DFT results

## NaTl-type LiZn(111), slab thickness = 10.7 Å
DFT-r2SCAN results
remark: doubtful: it includes the strain energy of another functional's geometry
surface energy: 0.72 J/m²

## TaNiAl2 intermetallic (space group I-4m2), (100) surface, slab thickness = 3.8 Å
PET-OMat-S (machine-learned potential) results
surface energy: 1.66 J/m²

## L11 NiCu(10-10), slab thickness = 5.7 Å
MEAM (force field) results
surface energy: 1.59 J/m²

## In4AlP2As3(100) (space group C2), slab thickness = 14.0 Å
DFT-PBE results
remark: doubtful: it includes the strain energy of another functional's geometry
surface energy: 0.73 J/m²